Computed values

compound; space group; theory; remark; highest optical phonon frequency at Γ [cm-1]
Co4Al3Ge; P4/mmm; MACE-MPA-0 (machine-learned potential); without LO-TO splitting; 375